compound	symmetry	system	method	remark	result
cadmoselite (CdSe)	-	Hf substitutional on Cd, with the pure elements as reservoirs	r²SCAN+rVV10 with HSE06 band edges	not checked against measurements	formation energy (E_F = E_g/2) -1.37 eV; ground-state defect charge for E_F − E_V = E_g/2 2 e
ZrO2	P42/nmc	In substitutional on Zr, with the pure elements as reservoirs	DFT-HSE06	a hybrid suits this metal reservoir poorly; not checked against measurements	formation energy (E_F = E_g/2) 6.44 eV; ground-state defect charge for E_F − E_V = E_g/2 -1 e; formation energy in the -1 charge state with the Fermi level at the valence band maximum 9.31 eV
B-Nb2O5	C2/c	Sc on Nb's site, with the pure elements as reservoirs	r²SCAN with HSE06 band edges	not checked against measurements	formation energy (E_F = E_g/2) 0.93 eV; ground-state defect charge for E_F − E_V = E_g/2 -2 e
zinc-blende Ge0.5Si0.5	F-43m	Nb substitutional on Ge, with the pure elements as reservoirs	r²SCAN with HSE06 band edges	not checked against measurements	formation energy (E_F = E_g/2) 2.86 eV; ground-state defect charge for E_F − E_V = E_g/2 -1 e
rhombohedral Sb2Te3	-	interstitial F, with the pure elements as reservoirs	rev-vdW-DF2 with HSE06 band edges	an unsure finite-size correction; a lower state may be missing; not checked against measurements	formation energy (E_F = E_g/2) -2.38 eV; ground-state defect charge for E_F − E_V = E_g/2 -1 e
cubic In2O3	-	Be substitutional on In, on the 24d site with 6 O neighbours at a mean 2.19 Å, with the pure elements as reservoirs	r²SCAN with HSE06 band edges	not checked against measurements	formation energy (E_F = E_g/2) 1.56 eV; ground-state defect charge for E_F − E_V = E_g/2 1 e
ferroelectric TaLiO3	-	P substitutional on Li, with the pure elements as reservoirs	DFT-HSE06	not checked against measurements	formation energy (E_F = E_g/2) 0.61 eV; ground-state defect charge for E_F − E_V = E_g/2 4 e; formation energy in the +4 charge state with the Fermi level at the valence band maximum -10.36 eV; formation energy in the +2 charge state with the Fermi level at the valence band maximum -3.13 eV
zinc-blende CdS	-	interstitial Cl, with the pure elements as reservoirs	DFT-HSE06	a lower state may be missing; not checked against measurements	formation energy (E_F = E_g/2) 1.20 eV; ground-state defect charge for E_F − E_V = E_g/2 1 e; formation energy in the +1 charge state with the Fermi level at the valence band maximum 0.14 eV; formation energy in the -1 charge state with the Fermi level at the valence band maximum 2.82 eV
trigonal Te	P3121	substitutional S, with the pure elements as reservoirs	r²SCAN+rVV10 with HSE06 band edges	an unsure finite-size correction; not checked against measurements	formation energy (E_F = E_g/2) 0.23 eV; ground-state defect charge for E_F − E_V = E_g/2 0.00 e
beta-Ga2O3	-	W substitutional on Ga, on the 4i site with 6 O neighbours at a mean 2.00 Å, with the pure elements as reservoirs	r²SCAN with HSE06 band edges	not checked against measurements	formation energy (E_F = E_g/2) -0.27 eV; ground-state defect charge for E_F − E_V = E_g/2 2 e
ordered Hf0.5Zr0.5O2	Cmmm	interstitial Cr, with the pure elements as reservoirs	DFT-HSE06	a lower state may be missing; a hybrid suits this metal reservoir poorly; not checked against measurements	formation energy (E_F = E_g/2) -0.92 eV; ground-state defect charge for E_F − E_V = E_g/2 3 e; formation energy in the +4 charge state with the Fermi level at the valence band maximum -9.54 eV; formation energy in the +3 charge state with the Fermi level at the valence band maximum -8.90 eV; formation energy in the +2 charge state with the Fermi level at the valence band maximum -5.30 eV; formation energy in the +1 charge state with the Fermi level at the valence band maximum -0.92 eV
2H-WS2	P63/mmc	As on W's site, with the pure elements as reservoirs	DFT-HSE06	a hybrid suits this metal reservoir poorly; not checked against measurements	formation energy (E_F = E_g/2) 5.38 eV; ground-state defect charge for E_F − E_V = E_g/2 -1 e; formation energy in the 0 charge state with the Fermi level at the valence band maximum 5.83 eV; formation energy in the -1 charge state with the Fermi level at the valence band maximum 6.17 eV
tetragonal TiPbO3	-	Co substitutional on Ti, with the pure elements as reservoirs	DFT-HSE06	a hybrid suits this metal reservoir poorly; not checked against measurements	formation energy (E_F = E_g/2) 5.67 eV; ground-state defect charge for E_F − E_V = E_g/2 -2 e; formation energy in the -1 charge state with the Fermi level at the valence band maximum 7.47 eV; formation energy in the -2 charge state with the Fermi level at the valence band maximum 8.82 eV
2H-MoS2	-	Fe substitutional on Mo, with the pure elements as reservoirs	r²SCAN+rVV10 with HSE06 band edges	not checked against measurements	formation energy (E_F = E_g/2) 3.53 eV; ground-state defect charge for E_F − E_V = E_g/2 -1 e
MgAl2O4 spinel	Fd-3m	Na on Mg's site, with the pure elements as reservoirs	DFT-HSE06	a lower state may be missing; not checked against measurements	formation energy (E_F = E_g/2) 3.24 eV; ground-state defect charge for E_F − E_V = E_g/2 -1 e; formation energy in the +1 charge state with the Fermi level at the valence band maximum 5.20 eV; formation energy in the 0 charge state with the Fermi level at the valence band maximum 5.82 eV; formation energy in the -1 charge state with the Fermi level at the valence band maximum 6.83 eV
monoclinic HfO2	-	interstitial Al, with the pure elements as reservoirs	DFT-HSE06	a lower state may be missing; not checked against measurements	formation energy (E_F = E_g/2) -0.37 eV; ground-state defect charge for E_F − E_V = E_g/2 3 e; formation energy in the +3 charge state with the Fermi level at the valence band maximum -8.90 eV; formation energy in the +1 charge state with the Fermi level at the valence band maximum -0.06 eV
h-BN	P63/mmc	Sn substitutional on B, with the pure elements as reservoirs	r²SCAN+rVV10 with HSE06 band edges	not converged with the cell's size; not checked against measurements	formation energy (E_F = E_g/2) 7.52 eV; ground-state defect charge for E_F − E_V = E_g/2 -1 e
alpha-GeTe	R3m	interstitial Au, with the pure elements as reservoirs	DFT-HSE06	a lower state may be missing; not checked against measurements	formation energy (E_F = E_g/2) 1.39 eV; ground-state defect charge for E_F − E_V = E_g/2 1 e; formation energy in the +1 charge state with the Fermi level at the valence band maximum 1.02 eV
ferroelectric LiNbO3	R3c	P on Nb's site, with the pure elements as reservoirs	rev-vdW-DF2 with HSE06 band edges	not checked against measurements	formation energy (E_F = E_g/2) 3.77 eV; ground-state defect charge for E_F − E_V = E_g/2 0.00 e
YAG (Y3Al5O12)	Ia-3d	interstitial Cl, with the pure elements as reservoirs	r²SCAN with HSE06 band edges	a lower state may be missing; the guest may have taken a host atom's site; not checked against measurements	formation energy (E_F = E_g/2) 5.37 eV; ground-state defect charge for E_F − E_V = E_g/2 -1 e
zircon-type HfSiO4	-	interstitial P, with the pure elements as reservoirs	r²SCAN with HSE06 band edges	a lower state may be missing; an unsure finite-size correction; not checked against measurements	formation energy (E_F = E_g/2) 6.68 eV; ground-state defect charge for E_F − E_V = E_g/2 3 e
GaSb	-	F substitutional on Sb, with the pure elements as reservoirs	DFT-HSE06	an unsure finite-size correction; not checked against measurements	formation energy (E_F = E_g/2) -0.80 eV; ground-state defect charge for E_F − E_V = E_g/2 0.00 e; formation energy in the +2 charge state with the Fermi level at the valence band maximum -0.93 eV; formation energy in the 0 charge state with the Fermi level at the valence band maximum -0.80 eV; formation energy in the -2 charge state with the Fermi level at the valence band maximum 0.10 eV
Al7BN8	Cm	Si substitutional on Al, an ordered alloy, on the 4b site with 4 N neighbours at a mean 1.88 Å, with the pure elements as reservoirs	r²SCAN with HSE06 band edges	a lower state may be missing; not checked against measurements	formation energy (E_F = E_g/2) 0.05 eV; ground-state defect charge for E_F − E_V = E_g/2 1 e
4H-SiC	-	Pt substitutional on C, on the 2a site with 4 Si neighbours at a mean 1.89 Å, with the pure elements as reservoirs	DFT-HSE06	a hybrid suits this metal reservoir poorly; not checked against measurements	formation energy (E_F = E_g/2) 3.94 eV; ground-state defect charge for E_F − E_V = E_g/2 2 e; formation energy in the +2 charge state with the Fermi level at the valence band maximum 0.80 eV; formation energy in the +1 charge state with the Fermi level at the valence band maximum 2.83 eV; formation energy in the 0 charge state with the Fermi level at the valence band maximum 5.07 eV; formation energy in the -1 charge state with the Fermi level at the valence band maximum 8.19 eV